Calculated properties

With r²SCAN+rVV10, we obtain for CaYAuTe3 (space group Cmcm) an Y 4d orbital occupancy per atom of 2.0, an Au 5d orbital occupancy per atom of 9.8, an Au 5d-band center vs. VBM (occupied states) of -4.51 eV, a Te 5s orbital occupancy per atom of 1.8, a Te 5s-band center vs. VBM (occupied states) of -11.42 eV and a Te 5p orbital occupancy per atom of 4.8.